Relaxed structures from a DFT study of AlH3(N(CH3)3) adsorbed on Al-terminated RuAl(100) precovered with 3.1 (Cp) per nm²

They can include metastable forms and reference structures, such as a clean host or a free molecule. Learned potentials proposed many of the starting structures, and made any amorphous part.

A slab (Al73C28H37NRu54), relaxed in rev-vdW-DF2 with the first 72 atoms held:
193
Lattice="12.6974 0 0 0 12.6974 0 0 0 32.5" pbc="T T F"
Al 0 0 6
Al 4.233 0 6
Al 8.465 0 6
Al 2.116 2.116 6
Al 6.349 2.116 6
Al 10.581 2.116 6
Al 0 4.233 6
Al 4.233 4.233 6
Al 8.465 4.233 6
Al 2.116 6.349 6
Al 6.349 6.349 6
Al 10.581 6.349 6
Al 0 8.465 6
Al 4.233 8.465 6
Al 8.465 8.465 6
Al 2.116 10.581 6
Al 6.349 10.581 6
Al 10.581 10.581 6
Ru 2.116 0 7.496
Ru 6.349 0 7.496
Ru 10.581 0 7.496
Ru 0 2.116 7.496
Ru 4.233 2.116 7.496
Ru 8.465 2.116 7.496
Ru 2.116 4.233 7.496
Ru 6.349 4.233 7.496
Ru 10.581 4.233 7.496
Ru 0 6.349 7.496
Ru 4.233 6.349 7.496
Ru 8.465 6.349 7.496
Ru 2.116 8.465 7.496
Ru 6.349 8.465 7.496
Ru 10.581 8.465 7.496
Ru 0 10.581 7.496
Ru 4.233 10.581 7.496
Ru 8.465 10.581 7.496
Al 0 0 8.993
Al 4.233 0 8.993
Al 8.465 0 8.993
Al 2.116 2.116 8.993
Al 6.349 2.116 8.993
Al 10.581 2.116 8.993
Al 0 4.233 8.993
Al 4.233 4.233 8.993
Al 8.465 4.233 8.993
Al 2.116 6.349 8.993
Al 6.349 6.349 8.993
Al 10.581 6.349 8.993
Al 0 8.465 8.993
Al 4.233 8.465 8.993
Al 8.465 8.465 8.993
Al 2.116 10.581 8.993
Al 6.349 10.581 8.993
Al 10.581 10.581 8.993
Ru 2.116 0 10.489
Ru 6.349 0 10.489
Ru 10.581 0 10.489
Ru 0 2.116 10.489
Ru 4.233 2.116 10.489
Ru 8.465 2.116 10.489
Ru 2.116 4.233 10.489
Ru 6.349 4.233 10.489
Ru 10.581 4.233 10.489
Ru 0 6.349 10.489
Ru 4.233 6.349 10.489
Ru 8.465 6.349 10.489
Ru 2.116 8.465 10.489
Ru 6.349 8.465 10.489
Ru 10.581 8.465 10.489
Ru 0 10.581 10.489
Ru 4.233 10.581 10.489
Ru 8.465 10.581 10.489
Al 4.24 0.014 11.978
Al 12.688 0.009 11.968
Al 2.128 2.125 11.979
Al 6.323 2.115 11.97
Al 10.593 2.106 11.961
Al 0.009 4.232 11.978
Al 4.221 4.205 11.975
Al 8.47 4.252 11.961
Al 2.108 6.349 11.965
Al 6.367 6.347 11.967
Al 10.574 6.344 11.961
Al 0.012 8.46 11.962
Al 4.234 8.477 11.963
Al 8.452 8.462 11.969
Al 2.111 10.568 11.965
Al 6.351 10.579 11.969
Al 10.585 10.6 11.964
Al 8.463 12.681 11.967
Ru 8.448 2.107 13.443
Ru 4.252 6.344 13.445
Ru 6.32 0.012 13.528
Ru 12.687 2.148 13.548
Ru 6.347 4.226 13.512
Ru 10.605 4.235 13.52
Ru 0.005 6.325 13.536
Ru 6.379 8.446 13.54
Ru 10.562 8.491 13.459
Ru 0 10.581 13.53
Ru 4.214 10.577 13.516
Ru 8.486 10.591 13.531
Ru 2.137 12.681 13.479
Ru 4.266 2.119 13.613
Ru 2.101 4.228 13.563
Ru 8.436 6.354 13.567
Ru 2.113 8.486 13.564
Ru 10.575 12.67 13.565
Al 10.57 6.392 14.741
Al 6.348 10.579 14.729
Al 0.034 0.015 14.76
Al 8.436 0.049 14.834
Al 2.118 2.086 14.79
Al 10.526 2.108 14.764
Al 8.475 4.195 14.763
Al 4.238 4.291 14.836
Al 2.158 6.355 14.776
Al 4.254 8.413 14.782
Al 12.65 8.447 14.766
Al 6.42 2.124 14.933
Al 6.3 6.326 14.927
Al 8.517 8.475 14.909
Al 10.6 10.536 14.912
Al 2.101 10.619 14.901
Al 4.192 12.683 14.935
Al 0.018 4.251 15.048
H 11.218 4.42 16.88
C 12.282 4.288 17.131
C 5.953 6.274 17.143
C 6.873 1.934 17.168
C 9.291 9.94 17.245
H 4.062 10.22 17.197
H 8.558 10.742 17.229
C 3.405 11.085 17.229
C 3.829 12.451 17.213
C 7.57 0.669 17.257
H 5.371 4.105 17.331
C 5.059 5.145 17.26
C 8.991 8.552 17.274
C 10.698 10.103 17.279
C 2.001 11.049 17.342
H 7.083 12.393 17.297
H 5.818 2.039 17.439
H 12.359 2.043 17.421
C 7.859 2.947 17.43
C 3.758 5.62 17.446
H 7.013 6.225 17.408
C 5.142 7.444 17.366
H 4.844 0.068 17.465
C 2.652 0.548 17.456
C 8.929 0.927 17.488
C 3.808 7.046 17.513
C 10.236 7.86 17.466
H 8.005 8.144 17.498
H 5.531 8.457 17.475
C 11.268 8.793 17.458
H 1.405 10.152 17.517
H 11.218 11.044 17.466
C 1.547 12.403 17.513
H 9.706 0.181 17.647
H 2.634 1.63 17.589
C 9.108 2.339 17.579
H 7.65 4.008 17.565
H 2.867 5.012 17.578
H 10.344 6.788 17.639
H 12.325 8.585 17.64
H 0.518 0.007 17.713
H 2.958 7.701 17.704
H 10.042 2.842 17.822
C 12.684 3.029 17.753
H 0.087 6.398 17.794
C 0.208 5.327 17.948
C 0.841 3.3 18.799
C 0.964 4.727 18.93
H 1.342 2.557 19.421
H 1.585 5.241 19.665
H 12.276 3.38 21.508
H 1.813 2.462 21.716
H 12.473 0.715 22.162
H 0.101 4.919 22.266
H 2.381 4.003 22.448
C 12.401 3.908 22.462
C 1.948 3.009 22.657
H 11.429 3.985 22.964
H 2.626 2.442 23.306
N 0.635 3.146 23.328
Al 12.555 1.265 23.677
H 11.168 1.66 24.389
H 1.226 4.856 24.46
H 1.016 0.651 24.609
C 0.806 3.849 24.621
H 12.528 3.934 25.116
H 1.48 3.266 25.261
